{"compound": "Cs2SrCdCl6", "space_group": "No. 225", "system": "ε_biax = +1.6% in the (110) plane", "method": "PBEsol+D3", "ΔE vs. the undeformed cell [meV per atom]": 2.603, "⟨σ_∥⟩ (tension positive) [GPa]": 0.821}
{"compound": "Ba3Zr2PbO9", "space_group": "No. 164", "system": "ε_biax = -2.25% in the (0001) plane, all other strains zero", "method": "r2SCAN meta-GGA", "ΔE vs. the undeformed cell [meV per atom]": 18.00, "⟨σ_∥⟩ (tension positive) [GPa]": -8.929}
{"compound": "ordered Ga0.8Al0.2As0.6Sb0.4", "space_group": "No. 160", "system": "ε_biax = -2.4% in the (10-10) plane", "method": "DFT (PBEsol)", "ΔE vs. the undeformed cell [meV per atom]": 10.70, "⟨σ_∥⟩ (tension positive) [GPa]": -3.041}
{"compound": "FeAs2O", "space_group": "Pmc21", "system": "-3.6% uniaxial strain along [100], other dimensions held", "method": "r²SCAN+D3(BJ)", "remark": "doubtful: two programs disagree under rVV10", "ΔE vs. the undeformed cell [meV per atom]": 11.85}
{"compound": "InGaZnO4", "space_group": "No. 160", "system": "ε_biax = +2% in the (0001) plane, all other strains zero", "method": "PET-OMat-S (machine-learned potential)", "ΔE vs. the undeformed cell [meV per atom]": 9.929, "⟨σ_∥⟩ (tension positive) [GPa]": 6.228}
{"compound": "Al3PAs2", "space_group": "No. 119", "system": "ε_biax = +2% in the (001) plane", "method": "r2SCAN meta-GGA", "ΔE vs. the undeformed cell [meV per atom]": 6.694, "⟨σ_∥⟩ (tension positive) [GPa]": 2.386}
{"compound": "ordered In0.25Ga0.75P", "space_group": "No. 156", "system": "ε_biax = -3.6% in the (10-10) plane, all other strains zero", "method": "GFN1-xTB (tight binding)", "ΔE vs. the undeformed cell [meV per atom]": 36.22, "⟨σ_∥⟩ (tension positive) [GPa]": -7.555}
{"compound": "ordered AgAlS0.5Te0.5Se", "space_group": "No. 5", "system": "ε_biax = +1% in the (001) plane", "method": "PET-OMAD-S (machine-learned potential)", "ΔE vs. the undeformed cell [meV per atom]": 1.026, "⟨σ_∥⟩ (tension positive) [GPa]": 0.680}
{"compound": "Ag3NbS2TeSe", "space_group": "No. 8", "system": "ε_biax = +2% in the (001) plane", "method": "r2SCAN meta-GGA", "ΔE vs. the undeformed cell [meV per atom]": 3.929, "⟨σ_∥⟩ (tension positive) [GPa]": 1.030}
{"compound": "LiCuGa2Se4", "space_group": "No. 121", "system": "[100] axis strained uniaxially by +0.5%", "method": "r2SCAN meta-GGA", "ΔE vs. the undeformed cell [meV per atom]": 0.076, "uniaxial normal stress (compression negative) [GPa]": 0.219}
{"compound": "ordered In0.6Al0.4Sb0.4As0.6", "space_group": "No. 160", "system": "[1-100] axis strained uniaxially by +2%", "method": "HSE06 hybrid DFT", "ΔE vs. the undeformed cell [meV per atom]": 3.112, "uniaxial normal stress (compression negative) [GPa]": 1.691}
{"compound": "Ba2ScBiO6", "space_group": "No. 148", "system": "ε_biax = +2% in the (0001) plane, all other strains zero", "method": "r2SCAN meta-GGA", "remark": "doubtful", "ΔE vs. the undeformed cell [meV per atom]": 10.78, "⟨σ_∥⟩ (tension positive) [GPa]": 6.004}
{"compound": "hexagonal-diamond Ge", "space_group": "P63/mmc", "system": "+0.8% biaxial strain in the (0001) plane", "method": "GFN1-xTB (tight binding)", "ΔE vs. the undeformed cell [meV per atom]": 1.342, "⟨σ_∥⟩ (tension positive) [GPa]": 1.102}
{"compound": "AlB2P2As", "space_group": "Imm2", "system": "+1% biaxial strain in the (100) plane, other dimensions held", "method": "MACE-MPA-0 (machine-learned potential)", "ΔE vs. the undeformed cell [meV per atom]": 2.170, "⟨σ_∥⟩ (tension positive) [GPa]": 2.291}
{"compound": "ZnTe", "system": "[111] axis strained uniaxially by -0.8%", "method": "r2SCAN meta-GGA", "ΔE vs. the undeformed cell [meV per atom]": 0.473, "uniaxial normal stress (compression negative) [GPa]": -0.662}
{"compound": "Ba2ZnH6", "space_group": "P-3m1", "system": "-1.2% biaxial strain in the (0001) plane", "method": "r²SCAN+D4", "ΔE vs. the undeformed cell [meV per atom]": 1.427, "⟨σ_∥⟩ (tension positive) [GPa]": -1.470}
{"compound": "ordered Mg0.5Zn0.5O", "space_group": "No. 166", "system": "[0001] axis strained uniaxially by +0.8%", "method": "DFT (PBEsol)", "ΔE vs. the undeformed cell [meV per atom]": 0.393, "uniaxial normal stress (compression negative) [GPa]": 2.199}
{"compound": "PdP2O6", "space_group": "No. 53", "system": "[100] axis strained uniaxially by -1.5%", "method": "DFT (PBEsol)", "ΔE vs. the undeformed cell [meV per atom]": 1.026, "uniaxial normal stress (compression negative) [GPa]": -1.569}
{"compound": "Fe7Ga", "space_group": "No. 139", "system": "ε_biax = +3% in the (110) plane", "method": "MACE-MPA-0 (machine-learned potential)", "ΔE vs. the undeformed cell [meV per atom]": 14.55, "⟨σ_∥⟩ (tension positive) [GPa]": 6.426}
{"compound": "powellite (CaMoO4)", "system": "ε_biax = +3% in the (110) plane, all other strains zero", "method": "MACE-MPA-0 (machine-learned potential)", "ΔE vs. the undeformed cell [meV per atom]": 11.30, "⟨σ_∥⟩ (tension positive) [GPa]": 3.999}
{"compound": "MoPt2-type VNi2", "system": "ε_biax = -1.6% in the (001) plane", "method": "PET-OMAD-S (machine-learned potential)", "ΔE vs. the undeformed cell [meV per atom]": 7.840, "⟨σ_∥⟩ (tension positive) [GPa]": -7.292}
{"compound": "Au4Si", "space_group": "No. 121", "system": "[110] axis strained uniaxially by -4.5%", "method": "r²SCAN+D3(BJ)", "remark": "doubtful", "ΔE vs. the undeformed cell [meV per atom]": 5.860}
{"compound": "L12 MnPt3", "system": "ε_biax = -1% in the (111) plane", "method": "MACE-MPA-0 (machine-learned potential)", "ΔE vs. the undeformed cell [meV per atom]": 4.221, "⟨σ_∥⟩ (tension positive) [GPa]": -4.606}
{"compound": "beta-CuCNS", "space_group": "No. 186", "system": "strained +3.6% in shear between [0001] and [1-100]", "method": "DFT (PBEsol)", "ΔE vs. the undeformed cell [meV per atom]": 0.630, "shear stress [GPa]": 0.339}
{"compound": "beta-cristobalite SiO2", "space_group": "No. 122", "system": "strained +4.5% in shear between [110] and [001]", "method": "Tersoff (force field)", "ΔE vs. the undeformed cell [meV per atom]": 3.815, "shear stress [GPa]": 1.724}
{"compound": "BiNbO4", "space_group": "No. 15", "system": "ε_biax = -2% in the (001) plane", "method": "DFT (PBEsol)", "ΔE vs. the undeformed cell [meV per atom]": 6.627, "⟨σ_∥⟩ (tension positive) [GPa]": -4.262}
{"compound": "CdI2-type HfS2", "system": "[11-20] axis strained uniaxially by -3%", "method": "rev-vdW-DF2", "ΔE vs. the undeformed cell [meV per atom]": 9.272, "uniaxial normal stress (compression negative) [GPa]": -4.497}
{"compound": "ordered Sc0.25In0.25Al0.5N", "space_group": "No. 10", "system": "ε_biax = +2% in the (001) plane, all other strains zero", "method": "DFT (PBEsol)", "ΔE vs. the undeformed cell [meV per atom]": 13.10, "⟨σ_∥⟩ (tension positive) [GPa]": 10.32}
{"compound": "Cd2Zn3S2Se3", "space_group": "Imm2", "system": "+1% biaxial strain in the (001) plane", "method": "DFT-LDA", "ΔE vs. the undeformed cell [meV per atom]": 0.982, "⟨σ_∥⟩ (tension positive) [GPa]": 0.689}
{"compound": "Li3ClI2", "space_group": "No. 44", "system": "ε_biax = +0.75% in the (001) plane", "method": "DFT (PBEsol)", "ΔE vs. the undeformed cell [meV per atom]": 0.130, "⟨σ_∥⟩ (tension positive) [GPa]": 0.101}
{"compound": "KInC2O6", "space_group": "R-3", "system": "+0.8% biaxial strain in the (0001) plane", "method": "TM", "ΔE vs. the undeformed cell [meV per atom]": 0.435, "⟨σ_∥⟩ (tension positive) [GPa]": 0.820}
{"compound": "Si7C", "space_group": "P-4m2", "system": "-0.8% biaxial strain in the (110) plane", "method": "HSE06 hybrid DFT", "ΔE vs. the undeformed cell [meV per atom]": 1.565, "⟨σ_∥⟩ (tension positive) [GPa]": -1.798}